As2TiVZr2 (Immm, No. 71); r2SCAN+D3(BJ)-ATM (remark: doubtful); mixing enthalpy with respect to I4/mmm ZrTiAs and I4/mmm ZrVAs: -18.13 meV atom⁻¹